{"formula": "gaseous PdOF", "case": "name: fluorooxopalladium", "xc": "ωB97M-V//ωB97X-D3(BJ)", "contribution of palladium 4d atomic orbitals to the molecular orbital that loses an electron on vertical ionization [%]": 48, "contribution of fluorine 2p atomic orbitals to the molecular orbital that loses an electron on vertical ionization [%]": 19, "contribution of oxygen 2p atomic orbitals to the molecular orbital that loses an electron on vertical ionization [%]": 12, "contribution of palladium 5s atomic orbitals to the molecular orbital that loses an electron on vertical ionization [%]": 8, "fraction of the vertically ionized orbital outside the occupied free-atom shells [%]": 13, "RMS radius of the vertically ionized orbital [Å]": 1.4}
{"formula": "gaseous Pd(PF3)3", "case": "name: tris(trifluorophosphine)palladium", "xc": "ωB97M-V//ωB97X-D3(BJ)", "contribution of palladium 4d atomic orbitals to the molecular orbital that loses an electron on vertical ionization [%]": 49, "contribution of phosphorus 3s atomic orbitals to the molecular orbital that loses an electron on vertical ionization [%]": 18, "contribution of phosphorus 3p atomic orbitals to the molecular orbital that loses an electron on vertical ionization [%]": 17, "contribution of fluorine 2p atomic orbitals to the molecular orbital that loses an electron on vertical ionization [%]": 11, "fraction of the vertically ionized orbital outside the occupied free-atom shells [%]": 5, "RMS radius of the vertically ionized orbital [Å]": 1.8}